Relaxed structures from a DFT study of the aqueous cleavage of the Ge-O bond of Ge(OH)3-OH by HF with H3O⁺; 3 further explicit waters, its parts already together

They can include metastable forms and fragments. Learned potentials proposed many of the starting structures.

The reactants' complex (1 F, 1 Ge, 14 H and 8 O atoms, charge +1, singlet), relaxed in B3LYP-D4 in a continuum of water:
24
pbc="F F F"
O 0.333 -1.344 -1.634
Ge 0.12 0.356 -2.1
O 1.565 1.089 -1.374
O -0.054 0.619 -3.837
O -1.307 1.112 -1.35
F 0.233 1.932 2.322
O 0.895 -1.793 1.011
O -1.689 -1.467 1.865
O -1.754 1.02 1.258
O 1.893 0.609 1.224
H -0.371 -1.923 -1.973
H 1.704 2.015 -1.637
H 0.631 0.169 -4.36
H -2.122 1.014 -1.873
H 1.16 1.218 1.744
H 1.448 -2.571 1.182
H -1.598 1.058 0.267
H 0.736 -1.766 0.036
H -0.752 -1.705 1.662
H -1.802 -1.626 2.816
H -1.768 0.024 1.522
H -0.916 1.448 1.727
H 1.569 -0.35 1.246
H 1.843 0.861 0.257

The products' complex (1 F, 1 Ge, 14 H and 8 O atoms, charge +1, singlet), relaxed in B3LYP-D4 in a continuum of water:
24
pbc="F F F"
O 1.132 2.004 -0.189
Ge -0.592 1.924 0.093
O -0.889 1.768 1.832
O -1.508 0.717 -0.805
O 0.833 -1.679 1.015
F -1.203 3.51 -0.368
O 1.833 -0.473 -1.064
O 0.974 0.022 2.918
O -0.161 -0.292 -2.919
O -1.674 -1.695 0.531
H 1.499 1.133 -0.492
H -1.824 1.624 2.059
H -1.047 0.408 -1.633
H -0.176 -1.753 0.81
H 2.711 -0.721 -1.395
H 0.71 -0.348 3.775
H 1.265 -1.25 0.203
H 1.211 -0.515 -1.832
H 0.272 0.671 2.678
H 0.92 -1.017 1.803
H 0 0.295 -3.675
H -0.56 -1.093 -3.296
H -1.974 -2.392 -0.074
H -1.751 -0.85 0.026

An intermediate (1 F, 1 Ge, 14 H and 8 O atoms, charge +1, singlet), relaxed in B3LYP-D4 in a continuum of water:
24
pbc="F F F"
O -2.513 -1.64 0.436
Ge -0.935 -1.435 1.249
O 0.579 -1.659 0.28
O -0.777 -0.715 2.875
O -1.017 0.443 0.597
F -0.871 -3.17 1.862
O -1.363 0.645 -2.08
O 2.55 1.46 -1.095
O 1.047 -0.412 -1.902
O 1.094 1.946 1.192
H -2.825 -2.554 0.537
H 0.904 -2.572 0.34
H -0.681 -1.414 3.542
H -0.225 1.013 0.824
H -1.47 1.53 -2.467
H 1.676 0.372 -1.628
H -2.073 0.102 -2.461
H 1.543 1.615 1.988
H 2.569 2.237 -1.676
H 2.09 1.751 -0.27
H 0.155 -0.005 -2.121
H 0.882 -0.955 -1.047
H 0.858 2.865 1.399
H -1.2 0.551 -0.375

An intermediate (1 F, 1 Ge, 14 H and 8 O atoms, charge +1, singlet), relaxed in B3LYP-D4 in a continuum of water:
24
pbc="F F F"
O 1.174 2.068 -1.028
Ge 1.81 0.505 -0.418
O 0.158 -0.287 -1.263
O 1.173 -0.079 1.17
O 2.69 -0.64 -1.46
F 3.313 1.241 0.319
O -1.375 2.55 -0.056
O -1.318 0.561 1.556
O -2.619 -1.392 0.546
O -0.479 -2.746 -0.607
H 1.787 2.79 -0.809
H -0.024 -1.252 -1.036
H 1.772 0.165 1.896
H 3.646 -0.57 -1.302
H -0.664 0.195 -1.07
H -1.407 1.379 0.934
H -0.465 2.504 -0.436
H -1.433 3.41 0.388
H -0.345 0.282 1.486
H -1.875 -0.215 1.165
H -3.096 -1.922 1.205
H -1.935 -1.991 0.166
H -0.624 -3.364 -1.342
H 0.137 -3.194 -0.006

The reactants' complex (1 F, 1 Ge, 14 H and 8 O atoms, charge +1, singlet), relaxed in B3LYP-D4 in a continuum of water:
24
pbc="F F F"
O -0.692 -1.614 0.037
Ge -0.688 -0.678 1.555
O 0.616 0.513 1.388
O -0.578 -1.721 2.979
O -2.114 0.358 1.755
F 2.993 -0.519 0.759
O -2.35 2.262 -0.244
O 0.261 -0.264 -2.122
O 2.87 -0.786 -1.625
O 0.105 1.934 -0.77
H -1.321 -2.356 0.029
H 1.505 0.106 1.228
H 0.051 -2.453 2.859
H -2.919 -0.133 1.993
H 2.951 -0.653 -0.266
H 0.142 1.157 -1.428
H -2.571 3.135 0.117
H -2.403 1.634 0.516
H -0.194 -0.852 -1.468
H -0.173 -0.401 -2.979
H 3.083 -1.695 -1.894
H 1.929 -0.632 -1.903
H 0.401 1.511 0.098
H -0.903 2.146 -0.614

An intermediate (1 F, 1 Ge, 14 H and 8 O atoms, charge +1, singlet), relaxed in B3LYP-D4 in a continuum of water:
24
pbc="F F F"
O 2.846 -0.596 -1.758
Ge 1.636 -0.702 -0.465
O 1.813 -0.157 1.228
O -0.091 -1.143 -0.972
O 1.276 1.22 -0.875
F 1.96 -2.449 -0.075
O -1.6 0.616 -2.004
O -0.908 2.138 0.173
O -1.459 -1.949 0.966
O -0.752 0.366 2.216
H 3.271 -1.458 -1.898
H 2.127 -0.893 1.781
H -0.678 -1.545 -0.19
H -0.834 0.571 3.16
H 1.244 1.427 -1.825
H -2.403 -2.017 0.752
H -1.604 1.285 -1.282
H -2.512 0.291 -2.072
H -0.965 3.077 0.408
H -0.983 1.621 1.015
H -1.366 -1.152 1.548
H -0.682 -0.42 -1.432
H 0.453 1.641 -0.447
H 0.208 0.229 2.044

An intermediate (1 F, 1 Ge, 14 H and 8 O atoms, charge +1, singlet), relaxed in B3LYP-D4 in a continuum of water:
24
pbc="F F F"
O 1.024 -1.357 -0.283
Ge 1.365 -0.582 1.344
O 1.246 -1.567 2.842
O 1.85 1.158 1.343
O -0.428 -0.056 1.501
F 3.154 -1.083 1.125
O -1.449 1.493 -0.145
O -1.129 -2.107 -1.189
O -2.163 0.026 -2.272
O 0.706 2.824 -0.486
H 1.794 -1.827 -0.644
H 2.089 -2.015 3.013
H 2.817 1.225 1.287
H -1.01 -0.797 1.729
H -3.119 0.001 -2.45
H -0.653 2.103 -0.368
H -1.048 0.787 0.55
H -1.714 1 -0.972
H -0.186 -1.782 -0.764
H -1.708 -2.408 -0.465
H -1.576 -1.309 -1.629
H -1.744 0.257 -3.118
H 1.201 2.289 0.187
H 0.678 3.727 -0.134
